The complex formed by a gallium substitutional on silicon and hydrogen at an interstitial site in zinc-blende SiGe (an ordered alloy, charge -1, spin 1/2, about Cs symmetry, nucleus: Ge with 4 Si at 2.39 to 2.40 Å, 5.81 Å from the atom with the most spin) was studied in DD-PBE0 on HSE06 geometries (remark: this charge is never the stable one; probably depends on the cell's size; the isotropic part lacks core polarization), where its isotropic hyperfine coupling A_iso of the ⁷³Ge nucleus equals -18.9 MHz and its ⁷³Ge axial hyperfine parameter b (defined by A∥ = a + 2b) equals -0.18 MHz.
Within PBEsol on HSE06 geometries, the complex formed by substitutional carbon and substitutional sulfur in Ge (at the measured lattice, charge +1, spin 1/2, about C3v symmetry, nucleus: Ge with 1 C at 2.00 Å and 3 Ge at 2.46 to 2.50 Å, 2.0 Å from the atom with the most spin, mean of 3 alike) (remark: the isotropic part lacks core polarization) is found to have an isotropic hyperfine coupling A_iso of the ⁷³Ge nucleus of 5.15 MHz and a ⁷³Ge axial hyperfine parameter b (defined by A∥ = a + 2b) of -0.07 MHz.
An aluminum substitutional on germanium in alpha-quartz GeO₂ (charge 0, spin 1/2, about C1 symmetry, nucleus: Ge with 4 O at 1.71 to 1.75 Å, 3.48 Å from the atom with the most spin) was studied in PBEsol on HSE06 geometries (remark: HSE06, which gave the structure, may spread the hole too far; the isotropic part lacks core polarization), where its isotropic hyperfine coupling A_iso of the ⁷³Ge nucleus equals 2.10 MHz and its ⁷³Ge axial hyperfine parameter b (defined by A∥ = a + 2b) equals -0.06 MHz.